Computed values

When a nearest-neighbor Vac_{O}–N_{O} pair in InGaZnO4 (#10) (ordered cations, at the O sites with nearest neighbours 2 Ga + 2 Zn (d_avg = 1.99 Å) and 2 Ga + 2 Zn (d_avg = 1.99 Å), spin moment 1 μB in the +2 charge state and 0 μB in the +1 charge state, with the +2 state in a metastable geometry) is calculated with HISS (remark: the pair isn't bound at some charges; such values missed their lab check), the vertical photoluminescence energy for electron capture at charge +2 is 1.57 eV, the E_abs for electron photoemission to the conduction band from q = +1 (vertical) is 3.96 eV, the vertical photoluminescence energy for hole capture at charge +1 is 0.08 eV and the vertical optical transition energy for hole ionization at q = +2 is 2.47 eV.
We ran B2GP-PLYP-D3(BJ)//ωB97X-D3(BJ) on the gas-phase dissociative ionization e⁻ + Se(OH)(OEt) → Se(OEt)⁺ + OH + 2 e⁻ (remark: not checked against measurements) and found that its thermochemical threshold at 0 K is 11.27 eV.
When a silicon dangling bond back-bonded to three carbon atoms near the interface of SiO2 with the (1-100) face of 4H-SiC (0.2 Å into the 4H-SiC from interface 1, total charge 0, reaction: Si• + H2 → Si-H + H) is calculated with r2SCAN+rVV10 (remark: one path at one site in one model; the end was held apart, and is no minimum; a doubtful saddle; no saddle lies above both ends; the same calculation in HSE06 missed its lab check), the activation energy for the reverse reaction, Ea,r is 0.00 eV.
When the gas-phase reaction Pd(hfac)2 + HF → PdF(hfac) + Hhfac (hfac: hexafluoroacetylacetonato) is calculated with r2SCAN-D4//PBE0-D3(BJ) (remark: not checked against measurements), the ΔH_298K for the reaction is 181.4 kJ/mol.
When a single N-for-Al substitution in the surface plane of NiAl(110) with mixed Al/Ni termination (N does not stay on-site when relaxed) is calculated with r2SCAN+rVV10 on rescaled rev-vdW-DF2 geometries (remark: the same calculation in rev-vdW-DF2 missed its lab check on pure metals), the reaction energy of N-for-Al substitution by NH3 gas, with 3/2 H2(g) and solid Al as by-products is 3.15 eV and the E_seg (vs. equivalent site 4.2 Å deep, negative when this site is preferred) is -1.58 eV.
When a single copper adatom on a bare GaAs(110) surface is calculated with transition-state theory on r2SCAN+rVV10 (remark: this method missed its lab check on barriers; the adatom is metastable, as it's lower once it enters or rearranges the surface), the jump rate per path in the next-easiest direction after the easiest at 25 °C is 0.00041 s⁻¹, the jump rate per path in the next-easiest direction after the easiest at 100 °C is 0.55 s⁻¹, the jump rate per path in the next-easiest direction after the easiest at 250 °C is 2000 s⁻¹ and the jump rate per path in the next-easiest direction after the easiest at 400 °C is 190000 s⁻¹.
We ran HSE06 on r2SCAN geometries on an O atom (neighbours Ga at 1.87 Å (which has 4 O), Ga at 1.89 Å (3 O), Zn at 1.94 Å (4 O); 3.09 Å from the defect) at an O vacancy (charge +1; the missing O was bonded to 2 Ga and 1 Zn; nearest metals Ga at 1.8 Å, Zn at 2.5 Å, Ga at 2.7 Å, Zn at 3.6 Å and Ga at 3.7 Å) in amorphous Ga-Zn oxide (Ga:Zn = 1:1) (remark: a learned potential made the glass; this form is never the stable one in HSE06) and found that its s-orbital spin population in the atom's PAW sphere is 0.009 electrons and its p component of the local spin magnetization in the PAW sphere is 0.043 electrons.
When an O atom (in C9H21O6Ti; bonded to C and Ti; accepting an H bond from O; one of 3 alike) of the adsorbed product of the step O-Ti(OiPr)3* + O3 → O-Ti(OiPr)2(OCMe2-OOOH)* (earlier: Ti(OiPr)4 binds at O-H and loses OiPr as iPrOH) on hydroxylated anatase TiO2(001), with 4.7 terminal OH per nm² (coverage 0.78 per nm²) is calculated with r2SCAN ΔSCF on r2SCAN+rVV10 geometries (remark: its lab check passed, but had no case like this; the real surface's full reconstruction is left out; the product may have lower forms), the binding energy Eb of the oxygen 1s level with respect to the vacuum level of the surface without adsorbates (calibrated to one measured line) is 536.24 eV, the O 1s BE shift from the substrate signal is 0.59 eV, the initial-state contribution to the substrate-referenced oxygen 1s binding-energy shift is -0.38 eV and the final-state contribution to the O 1s core-level shift relative to the substrate peak is 0.97 eV.
We ran RPBE//rev-vdW-DF2 on the reaction TiCp2* → Ti(Cp)* + (Cp)* on Si-terminated C54-TiSi2(111) (remark: this method puts whole depositions too far uphill; the surface itself rearranges) and found that its ΔE_rxn (species adsorbed separately) is -0.58 eV.
When Ta in place of one Pd atom 2.3 Å below the Pd(111) surface is calculated with rev-vdW-DF2 (remark: this method missed its lab check on pure metals), the Ta_Pd defect formation energy with chemical potentials from solid Ta and solid Pd is -3.45 eV and the E_seg (vs. equivalent site 4.5 Å deep, negative when this site is preferred) is -0.28 eV.
When gaseous InMe(dmae) (name: (2-dimethylaminoethoxo)(methyl)indium) is calculated with ωB97M-V//ωB97X-D3(BJ), the In 5s weight in the excess-electron MO of the relaxed anion is 33 %, the In 5p weight in the excess-electron MO of the relaxed anion is 31 %, the C 2p weight in the excess-electron MO of the relaxed anion is 21 %, the O 2p weight in the excess-electron MO of the relaxed anion is 4 %, the excess-electron orbital weight outside the occupied free-atom shells (relaxed anion) is 4 % and the r.m.s. radius of the attached electron's orbital in the geometry-optimised anion is 2.2 Å.
When the asymmetric 33.6° grain boundary (-2 -13 5)/(-3 -3 2) (Σ33) in bcc Ta is calculated with PBEsol + Landauer transport (remark: the same calculation in r2SCAN missed its lab check; a lower structure may exist; a form of nearly equal energy has another resistance), the resistance–area product (RA) is 1.31 fΩ m², the mean electron reflectivity seen from the (-2 -13 5) grain is 70.2 %, the mean electron reflectivity seen from the (-3 -3 2) grain is 69.8 % and the Landauer G/A is 0.5336 ×10¹⁵ S/m².
When gaseous V(OMe) (name: methoxovanadium) is calculated with CCSD(T)//ωB97X-D3(BJ) (remark: not checked against measurements), the vertical ionization energy is 6.69 eV, the adiabatic ionization energy is 6.36 eV, the E(neutral) − E(anion) with both at the neutral equilibrium geometry is 0.79 eV, the electron affinity E(optimized neutral) − E(optimized anion) is 0.83 eV and the anion VDE is 0.87 eV.
When the initial uptake of tricarbonyl(trimethylenemethane)ruthenium after the inhibitor 1-hexyne (100 Pa; a full layer wherever it stays) on TiN(100) (bare) vs. a-Si3N4 (NH2: 4.3 nm⁻², NH: 4.3 nm⁻²) (precursor gas at 10 Pa) is calculated with transition-state theory on optB88-vdW//r2SCAN+rVV10 (no better than guessing on published processes) (remark: r2SCAN+rVV10 missed its lab check on sticking probabilities; first steps on ideal surfaces, not a film's selectivity; one patch of a glass that a learned potential made; the limits are for a further step that takes 1 s or no time; the slab has a lower form; this approach missed its lab check on selectivity; uptake on TiN(100) is rough), the lower limit of log10(uptake rate on TiN(100) / uptake rate on Si3N4) at 150 °C is -27.0, the lower limit of log10(uptake rate on TiN(100) / uptake rate on Si3N4) at 250 °C is -24.4, the lower limit of log10(uptake rate on TiN(100) / uptake rate on Si3N4) at 350 °C is -22.5, the log10 of the TiN(100)/Si3N4 uptake rate ratio, upper limit, at 150 °C is -21.0, the log10 of the TiN(100)/Si3N4 uptake rate ratio, upper limit, at 250 °C is -15.9 and the log10 of the TiN(100)/Si3N4 uptake rate ratio, upper limit, at 350 °C is -13.7.
We ran r2SCAN ΔSCF on r2SCAN+rVV10 geometries on a C atom (bonded to 3 H and O) of intact adsorbed MeOH on bare AlN(10-10) (coverage 1.08 per nm²) (remark: its lab check passed, but had no case like this; at best metastable, as a reacted form is lower) and found that its binding energy Eb of the carbon 1s level with respect to the vacuum level of the surface without adsorbates (calibrated to one measured line) is 292.29 eV.
We ran PBEsol + Boltzmann transport with a constant mean free path on inverse perovskite Ba3PbO (crystal structure from r2SCAN) (remark: the same calculation in r2SCAN missed its lab check; without dispersion, so weakly bound layers or chains may lie too far apart; its Fermi surface is small, so slight doping could change this greatly; it has a gap, or nearly one, in some functional, so may be no metal; the mean Hall coefficient's sign depends on the scattering that is assumed; may not be converged) and found that its ordinary Hall coefficient R0 in the weak-field limit at 295 K (negative for electron-like carriers) is -249 ×10⁻¹⁰ m³/C.
When the gas-phase reaction CH3C(NH)NH2 → CH3CN + NH3 is calculated with RPBE//PBE0-D3(BJ) (remark: not checked against measurements), the ΔH_298K of reaction is 17.3 kJ/mol.
When Si on Mo's site paired with interstitial Mo in Mo3Si (Pm-3n) (lowest such form found) is calculated with r2SCAN + dilute-defect thermodynamics with r2SCAN vibrations (remark: not checked against measurements), the base-10 logarithm of the equilibrium number of defects per lattice site at 400 °C in the stoichiometric compound is -43.9, the log10 of the equilibrium defect site fraction (per lattice site) at 400 °C, 0.2 at.% Mo excess is -51.4 and the log10 of the equilibrium defect site fraction (per lattice site) at 400 °C, 0.2 at.% Si excess is -36.5.
We ran r2SCAN+rVV10 on an MFM capacitor at 0 V (ferroelectric: tetragonal P4mm PbTiO3 (001), both electrodes: Pt (001)) (9 cation planes thick, ending in TiO2, fcc Pt strained to fit the film, abrupt single-domain model) (remark: not checked against measurements; the film is so thin that its interfaces distort its middle) and found that its out-of-plane strain εzz in the middle of the film (vs. bulk at the same in-plane lattice constants) is -2.0 %.
When a Ga atom (bonded to 4 O at 1.84 to 1.97 Å) in amorphous Ga-Zn oxide (Ga:Zn = 5:1) (defect-free, quenched sample 2) is calculated with HSE06 on r2SCAN geometries (remark: such values missed their lab check; a learned potential made the glass; the sign means little, as η is near 1), the C_Q(⁷¹Ga) is -21.6 MHz.
When the C-doped Σ9 (221)[1-10] symmetric tilt grain boundary in fcc Cu (interstitial site, solute coverage 5.21 atoms/nm²) is calculated with PBEsol + Landauer transport (remark: the same calculation in r2SCAN missed its lab check on pure metals' clean boundaries), the solute-induced increase in specific grain boundary resistance is 0.248 fΩ m², the resistance–area product (RA) is 0.494 fΩ m², the 1 − T̄ (T̄ = mean electron transmission probability) is 36.0 % and the Landauer G/A is 0.7292 ×10¹⁵ S/m².
We ran r2SCAN on r2SCAN+rVV10 geometries on one triplet O2 molecule in hydrogenated amorphous silicon, with 10% H (modelled as H12Si108) (at one cell's lowest site, centred 2.8 Å from the nearest atom of the undisturbed glass, closest contact O to Si 2.49 Å) (remark: not checked against measurements; a learned potential made the glass; the search can miss sites where the gas takes an electron or reacts; for the intact gas, which may also react with the glass; the gas is partly an ion, which semilocal DFT favours; some of the gas's spin passes to the glass) and found that its incorporation energy E_inc (free-gas reference, negative means bound) is 0.32 eV.
We ran B2GP-PLYP-D3(BJ)//ωB97X-D3(BJ) on the Mo(SiH3)F4 + F⁻ channel of DEA to gaseous Mo(SiH3)F5 (remark: not checked against measurements) and found that its thermochemical threshold at 0 K is 0.15 eV.
When the gas-phase dissociative electron attachment e⁻ + SiMe2(OH) → SiMe2 + OH⁻ is calculated with CCSD(T)//ωB97X-D3(BJ) (remark: not checked against measurements), the thermochemical threshold at 0 K is 2.51 eV.
When the P21/c phase of HfO2 (in-plane lattice fixed to the polar phase's (101) plane at +2% biaxial strain, most stable orientation of this phase) is calculated with r2SCAN+rVV10, the average Born effective charge of Hf is 5.17 e and the average Born effective charge of O is -2.58 e.
When the etch step (*N)2(*NH)Si(NH2) + H2O(g) → (*N)(*NH)Si(NH2)(OH) + *NH (H2O breaking the Si-N back bond (to *N)) on Si3N4(0001) (β phase) covered by NH2 at 6.0 per nm² and NH at 6.0 per nm² (in-plane supercell area: 1.50 nm2) is calculated with rev-vdW-DF2//r2SCAN+rVV10 (remark: not checked against measurements), the adsorption energy of the reactant in the initial state, negative when bound is -0.44 eV, the energy of the product relative to the separated reactants is 1.07 eV and the ΔE (separated reactants → product, best site) is 0.04 eV.
We ran HSE06 on substitutional defect Se_Mo in an unsupported 2H-MoSe2 sheet one monolayer thick (remark: such sites, shapes and spins missed their lab check) and found that its spin magnetic moment per supercell, charge state +1 is 1 Bohr magnetons and its spin magnetic moment per supercell, charge state -1 is 1 Bohr magnetons.
When the gas-phase reaction Al(CH3CH(CH3)O)(CH3)2 + cyclo[CH2SiH2CH2SiH2] → Al(CH2SiH2CH2SiH2OCH(CH3)2)(CH3)2 (second reactant: a molecular model of a carbosilane ring of two Si; surface modeled: a low-k organosilicate) is calculated with ωB97M-V//ωB97X-D3(BJ) (remark: not checked against measurements; another of the model's groups binds in the highest saddle, which may lie too low), the singlet TS enthalpy relative to isolated reactants (T = 298 K) is -9.6 kJ/mol.
We ran transition-state theory on rev-vdW-DF2//r2SCAN+rVV10 on the reaction MoO2Cl2 → MoO2Cl* + Cl* on bare Ru(10-10) slab (0.92 nm² surface unit cell, gas-phase pressure of 10 Pa) (remark: this method missed its lab check on sticking probabilities; its electronic state is in doubt; no saddle was found; r2SCAN+rVV10's magnetism here may be an artefact; the path is probably at a poor site) and found that its log10 of the forward rate per site in s⁻¹ at 250 °C, ignoring the reverse reaction is 4.2.
When interstitial H2 in a-InGaZnO with In:Ga:Zn = 2:2:1 is calculated with HSE06 (relaxed in HSE06) (remark: a learned potential made the glass; not checked against measurements), the spread (1σ) over sites adjacent to voids in the lowest barrier for an elementary H2 diffusion step at charge 0 is 0.26 eV and the standard deviation across sites adjoining voids of the lowest barrier height ΔE‡ for one-step conversion of H2 to M–H plus hydroxyl (net charge 0) is 0.30 eV.
We ran HSE06 on interstitial H in amorphous In-Ga-Zn-O with an In:Ga:Zn atomic ratio of 1:1:2 (remark: a learned potential made the glass; not checked against measurements; the RPA puts such levels lower in energy) and found that its standard deviation across defect sites of the +1/-1 thermodynamic transition level (non-hydride configurations excluded at charge -1) is 0.19 eV.
We ran ωB97M-V//ωB97X-D3(BJ) on gaseous In(NH3) (name: ammineindium) and found that its weight of In-centered 5p orbitals in the fragmented anion's excess-electron orbital is 99 % and its r_rms of the excess-electron orbital (fragmented anion) is 2.7 Å.